DFT results

We ran DD-PBE0 on one F atom replacing one O atom in amorphous In-Ga-Zn oxide (In:Ga:Zn atomic ratio 2:3:1) (on the oxygen site formerly bound to gallium at 1.86 Å, zinc at 2.05 Å and indium at 2.10 and 2.30 Å, Fermi energy at the conduction band edge, with respect to ½F2 and ½O2) (remark: a learned potential made the glass; not checked against measurements; one site in one model) and found that its formation energy (charge +1) is -0.26 eV and its formation energy (charge -1) is 1.22 eV.
We ran rev-vdW-DF2 on the CHCHCHCCHO adsorbate on Ir(111) (remark: this method missed its lab check) and found that its formation energy (against CH4(g), H2O(g) and H2(g)) is 4.71 eV.
We ran r2SCAN meta-GGA on nitrogen substituting for oxygen in amorphous InGaZnO4 generated with a cooling rate of 270 K/ps (relative to half a molecule each of N2 and O2, electron chemical potential at the CBM, O site with original nearest neighbours Zn at 1.87, 1.98 Å and In at 2.08, 2.22 Å) (remark: a learned potential made the glass; not checked against measurements, and a related check on crystals missed; one site in one model; includes a lasting rearrangement of the glass) and found that its formation energy (charge +1) is 5.14 eV.
We ran HISS on one N atom replacing one O atom in amorphous In-Ga-Zn oxide (In:Ga:Zn atomic ratio 5:1:6) (O site whose first shell was In at 1.99, 2.19, 2.20 and 2.24 Å, electron chemical potential at the CBM, atomic chemical potentials set by ½N2 and ½O2) (remark: a learned potential made the glass; not checked against measurements, and a related check on crystals missed; one site in one model) and found that its formation energy (charge +1) is 6.05 eV and its formation energy (charge -1) is 3.21 eV.
We ran RPBE//rev-vdW-DF2 on CH2NCH(ads) on NiSi(111) with Ni/Si termination (remark: the same calculation in rev-vdW-DF2 missed its lab check) and found that its formation energy (against CH4(g), NH3(g) and H2(g)) is 3.08 eV.
When substitutional F on the O site in amorphous Ga-Zn-O (Ga:Zn = 2:1) (O position with first-shell Ga at 1.86, 1.92, 2.02 Å in the undefected host, E_F at the CB minimum, (1/2)F2 and (1/2)O2 as energy references) is calculated with HSE06 (relaxed in HSE06) (remark: a learned potential made the glass; not checked against measurements; one site in one model), the formation energy (charge +1) is -0.25 eV and the formation energy (charge -1) is -0.24 eV.
We ran r2SCAN meta-GGA on substitutional N on the O site in amorphous In-Zn-O (In:Zn = 1:1) (O site whose first shell was In at 2.08, 2.09, 2.26 and 2.33 Å, electron chemical potential at the CBM, atomic chemical potentials set by ½N2 and ½O2) (remark: a learned potential made the glass; not checked against measurements, and a related check on crystals missed; one site in one model) and found that its formation energy (charge +1) is 5.79 eV.
We ran PBEsol on r2SCAN geometries on a neutral Mo-site vacancy (VMo) in tetragonal molybdenum disilicide (MoSi2) in I4/mmm (remark: not checked against measurements; may not be converged with the cell's size) and found that its formation energy (against bulk Mo) is 3.84 eV.
We ran HSE06 hybrid DFT on interstitial H near the interface of Hf0.5Zr0.5O2/SiO2 on Si(001) (1.6 Å into the amorphous SiO2 from interface 1, the upper (001) face of Si against SiO2, bonded to 1 Si at charge +1, bonded to 1 Si at charge -1, Fermi level at the VBM of Si, against H2 molecules) (remark: one site in one model; probably a metastable form; not converged with the cell's size; not checked against measurements) and found that its formation energy (charge +1) is 0.86 eV.
When O_i defect in amorphous Ga-Zn oxide, cation ratio Ga:Zn = 1:5 (where, in charge state 0, a peroxide bond joins an O with 1.90 and 1.97 Å bonds to Zn and an O with 2.07 and 2.08 Å bonds to Zn, E_F at the conduction band bottom, referenced to half the energy of O2) is calculated with HISS (remark: a learned potential made the glass; not checked against measurements, and a related check on crystals missed; one site in one model), the formation energy (charge 0) is 0.76 eV and the formation energy (charge -2) is -2.42 eV.
We ran RPBE//rev-vdW-DF2 on COH(ads) on CoSi(100) with Co/Si termination (remark: the same calculation in rev-vdW-DF2 missed its lab check) and found that its formation energy (against CH4(g), H2O(g) and H2(g)) is 2.68 eV.
We ran optB88-vdW//rev-vdW-DF2 on RuO(C2H5)F3 adsorbed on Ru(0001) (remark: the same calculation in rev-vdW-DF2 missed its lab check) and found that its formation energy (against Ru(s), CH4(g), HF(g), H2O(g) and H2(g)) is 0.67 eV.
When the Mo(C2H4)Br3 adsorbate on Mo(110) is calculated with optB88-vdW//rev-vdW-DF2 (remark: the same calculation in rev-vdW-DF2 missed its lab check; some starts fell apart, so it may be short-lived), the formation energy (against Mo(s), HBr(g), CH4(g) and H2(g)) is -4.61 eV.
When SiBrCl adsorbed on Si/Ti-terminated C54-TiSi2(131) (axes a < b < c) is calculated with optB88-vdW//rev-vdW-DF2 (remark: the same calculation in rev-vdW-DF2 missed its lab check; some starts fell apart, so it may be short-lived), the formation energy (against HCl(g), SiH4(g), HBr(g) and H2(g)) is -3.74 eV.
We ran RPBE//rev-vdW-DF2 on Ta(CH3) on Al-terminated Al3Ta(110) (remark: the same calculation in rev-vdW-DF2 missed its lab check) and found that its formation energy (against Ta(s), CH4(g) and H2(g)) is 2.18 eV.
We ran HSE06 (relaxed in HSE06) on an interstitial O2 molecule in amorphous Ga-Zn oxide (Ga:Zn = 1:1) (at a site beside a void where it rests at charge 0 as a triplet O2 molecule, with O bonded to no metal, and O bonded to no metal, Fermi level at the conduction band minimum, against O2 gas) (remark: a learned potential made the glass; not checked against measurements, and a related check on crystals missed; without dispersion; one site in one model) and found that its formation energy (charge 0) is 1.13 eV and its formation energy (charge -1) is 0.44 eV.
When adsorbed CHC on β-phase Mo2N(001) with a mixed Mo–N termination is calculated with RPBE//rev-vdW-DF2 (remark: the same calculation in rev-vdW-DF2 missed its lab check), the formation energy (against CH4(g) and H2(g)) is 2.85 eV.
We ran r2SCAN+rVV10//rev-vdW-DF2 on CH3C(CH)NCHCHN(ads) on NiAl(110) with Al/Ni termination (remark: the same calculation in rev-vdW-DF2 missed its lab check) and found that its formation energy (against CH4(g), NH3(g) and H2(g)) is 6.30 eV.
We ran r2SCAN meta-GGA on interstitial O in amorphous In-Ga-Zn oxide (In:Ga:Zn = 4:2:3) (at a site where it rests at charge 0 as a peroxide ion, with O bonded to Zn at 1.91 Å, Zn at 2.05 Å, and O bonded to In at 2.13 Å, In at 2.28 Å, In at 2.52 Å, Fermi level at the conduction band minimum, against ½O2) (remark: a learned potential made the glass; not checked against measurements, and a related check on crystals missed; one site in one model) and found that its formation energy (charge 0) is 0.64 eV and its formation energy (charge -2) is 0.08 eV.
We ran RPBE//rev-vdW-DF2 on adsorbed NH2 on Rh(111) with preadsorbed C at 4.0 atoms/nm² (periodic surface cell of 1.01 square nanometres) (remark: the same calculation in rev-vdW-DF2 missed its lab check on clean surfaces) and found that its formation energy (against NH3(g) and H2(g)) is 0.25 eV and its change in adsorption energy from the clean surface (positive if weaker) is 0.17 eV.
We ran HISS on near-interface oxygen vacancy in a-HfO2/a-InGaZn4O7 (distance to interface 1 = 2.7 Å, in a-InGaZn4O7, neighbors 1 × Ga, 3 × Zn, E_F − E_VBM(a-InGaZn4O7) = 0, μ from the O2 molecule) (remark: one site in one model; includes a wider rearrangement of the stack; not converged with the cell's size; a lower structure may be missing; not checked against measurements) and found that its formation energy (charge +2) is -2.61 eV.
We ran rev-vdW-DF2 on the CCHCO adsorbate on Ni(111) (remark: this method missed its lab check) and found that its formation energy (against CH4(g), H2O(g) and H2(g)) is 4.24 eV.
We ran HSE06 hybrid DFT on substitutional F on the O site in amorphous In-Ga-O (In:Ga = 1:1) (oxygen position formerly bound to gallium (1.84 Å) and indium (2.02, 2.21 Å), electron chemical potential at the CBM, atomic references ½F2 and ½O2) (remark: a learned potential made the glass; not checked against measurements; one site in one model; in a larger cell the conduction band may take its electrons) and found that its formation energy (charge -1) is 0.33 eV.
We ran RPBE//rev-vdW-DF2 on Si-terminated HfSi(210) (lattice constants b < c < a) with adsorbed NH2 (remark: the same calculation in rev-vdW-DF2 missed its lab check) and found that its formation energy (against NH3(g) and H2(g)) is -0.30 eV.